First-principles data

Task: estimate the HSE result for a (101)-oriented surface of Hg₂SiS₄ in I-42m, No. 121 (film thickness 15.1 Å).
Answer: VBM depth below vacuum 6.86 eV

Task: estimate the r²SCAN result for aluminum substituting for tin in gold silver tin antimonide (Au₇AgSn₂Sb₂) in C2/m, No. 12 (1 of 8 replaced).
Answer: DOS near E_F (about ±0.4 eV) 0.350 states/eV per atom

Task: estimate the optB88-vdW result for zirconium substituting for niobium (14-fold site) in intermetallic Nb₄W₂Mo₃ in P-3m1, No. 164 (1 of 16 replaced) (remark: doubtful: it includes the strain energy of another functional's geometry).
Answer: substitutional energy 0.32 eV

Q: What does GGA-PBEsol give for a (11-20)-oriented surface of manganese nickel fluoride (MnNiF₆) in R-3, No. 148 (film thickness 7.4 Å)?
A: The surface energy per unit area is 0.91 J/m².

Task: estimate the GGA-PBEsol result for a neutral missing zinc atom in alpha-dipotassium tetrabromozincate (28 atoms/cell).
Answer: largest displacement of a host atom 1.777 Å

Q: What does HSE give for a (100)-oriented surface of intermetallic Mg₄PdAl in I422, No. 97 (film thickness 13.4 Å)?
A: The WF is 3.49 eV.

Q: What does HSE give for the (100) surface of YMnFeSi2 in I-4m2 (7.7 Å film) (remark: doubtful: it includes the strain energy of another functional's geometry)?
A: The surface energy per unit area is 1.81 J/m².

Task: estimate the DFT-LDA result for rhenium substituting for tantalum in intermetallic TaCo₂ in Fd-3m, No. 227 (1 of 8 replaced) (remark: doubtful).
Answer: total spin magnetic moment of the cell 0.014 μ_B